Calculated properties

P4/nmm Bi2OS2(001) on P-3m1 SnSe2(0001) | r2SCAN+rVV10 with HSE06 band edges | band offset VBM(Bi$_2$OS$_2$) − VBM(SnSe$_2$) 0.96 eV | band offset CBM(Bi$_2$OS$_2$) − CBM(SnSe$_2$) 0.37 eV
beryllium oxide (10$\bar{1}$0) (P6$_3$mc)/bismuth diselenide (10$\bar{1}$) (C2/m) heterostructure | r2SCAN+rVV10 with HSE06 band edges | band offset VBM(BeO) − VBM(BiSe$_2$) -2.69 eV | band offset CBM(BeO) − CBM(BiSe$_2$) 6.20 eV
germanium(100) (Fd$\bar{3}$m)/boron nitride (100) (F$\bar{4}$3m) heterostructure | r2SCAN+rVV10 with HSE06 band edges | band offset VBM(Ge) − VBM(BN) 1.75 eV | band offset CBM(Ge) − CBM(BN) -3.37 eV
germanium telluride (11$\bar{2}$0) (R3m)/Cu$_2$HgGeS$_4$(110) (I$\bar{4}$2m) heterostructure | r2SCAN+rVV10 with HSE06 band edges (remark: this method missed its lab check) | band offset VBM(GeTe) − VBM(Cu$_2$HgGeS$_4$) 0.43 eV | band offset CBM(GeTe) − CBM(Cu$_2$HgGeS$_4$) -0.07 eV
Ba$_2$Bi$_2$O$_5$(100) (P2$_1$/c)/beryllium selenide (111)A (F$\bar{4}$3m) heterostructure | r2SCAN+rVV10 with HSE06 band edges | band offset VBM(Ba$_2$Bi$_2$O$_5$) − VBM(BeSe) -1.09 eV | band offset CBM(Ba$_2$Bi$_2$O$_5$) − CBM(BeSe) -1.73 eV
I-42d CuAlSe2(101) on I-42d ZnSnP2(101), fit 2 | HSE06 hybrid DFT (remark: this method missed its lab check) | band offset VBM(CuAlSe$_2$) − VBM(ZnSnP$_2$) -0.37 eV | band offset CBM(CuAlSe$_2$) − CBM(ZnSnP$_2$) 0.21 eV
Pa-3 PtAs2(100) on P4/nmm SnO(001) | r2SCAN+rVV10 with HSE06 band edges | band offset VBM(PtAs$_2$) − VBM(SnO) -0.12 eV | band offset CBM(PtAs$_2$) − CBM(SnO) 0.28 eV
gallium arsenide (100) (F$\bar{4}$3m)/zinc tin arsenide (100) (I$\bar{4}$2d) heterostructure, coincidence cell 3 | r2SCAN+rVV10 (remark: not checked against measurements) | band offset VBM(GaAs) − VBM(ZnSnAs$_2$) -0.16 eV | band offset CBM(GaAs) − CBM(ZnSnAs$_2$) 0.48 eV
I-42d MgGeP2(101) on I-42d AgGaSe2(101), fit 3 | HSE06 hybrid DFT (remark: this method missed its lab check) | band offset VBM(MgGeP$_2$) − VBM(AgGaSe$_2$) -0.12 eV
CaGa$_4$O$_7$(20$\bar{1}$) (C2/c)/bismuth telluride (0001) (R$\bar{3}$m) heterostructure | r2SCAN+rVV10 with HSE06 band edges | band offset VBM(CaGa$_4$O$_7$) − VBM(Bi$_2$Te$_3$) -1.18 eV | band offset CBM(CaGa$_4$O$_7$) − CBM(Bi$_2$Te$_3$) 3.22 eV
BaCu$_2$Se$_2$(101) (Pnma)/indium monoselenide (0001) (P6$_3$/mmc) heterostructure | r2SCAN+rVV10 with HSE06 band edges | band offset VBM(BaCu$_2$Se$_2$) − VBM(InSe) 1.02 eV | band offset CBM(BaCu$_2$Se$_2$) − CBM(InSe) 1.58 eV
Amm2 BaTiO3(100) on Pnma BiCuS2(001) | r2SCAN+rVV10 with HSE06 band edges (remark: this method missed its lab check) | band offset VBM(BaTiO$_3$) − VBM(BiCuS$_2$) -0.19 eV
BaPdS$_2$(010) (Cmcm)/silicon(111) (Fd$\bar{3}$m) heterostructure | r2SCAN+rVV10 with HSE06 band edges (remark: this method missed its lab check) | band offset VBM(BaPdS$_2$) − VBM(Si) -0.38 eV | band offset CBM(BaPdS$_2$) − CBM(Si) -0.29 eV
Mg$_2$NF(001) (I4$_1$/amd)/AlInAs$_2$(001) (P$\bar{4}$m2) [zincblende (100)] heterostructure | r2SCAN+rVV10 with HSE06 band edges (remark: this method missed its lab check) | band offset VBM(Mg$_2$NF) − VBM(AlInAs$_2$) -1.63 eV | band offset CBM(Mg$_2$NF) − CBM(AlInAs$_2$) 0.64 eV
erbium oxyselenide (0001) (P$\bar{3}$m1)/gallium nitride (111)A (F$\bar{4}$3m) heterostructure | r2SCAN+rVV10 with HSE06 band edges (remark: 4f levels left out) | band offset VBM(Er$_2$O$_2$Se) − VBM(GaN) 1.49 eV | band offset CBM(Er$_2$O$_2$Se) − CBM(GaN) 1.46 eV
indium phosphide (100) (F$\bar{4}$3m)/zinc tin arsenide (100) (I$\bar{4}$2d) heterostructure, coincidence cell 2 | r2SCAN+rVV10 (remark: not checked against measurements) | band offset VBM(InP) − VBM(ZnSnAs$_2$) -0.48 eV | band offset CBM(InP) − CBM(ZnSnAs$_2$) 0.29 eV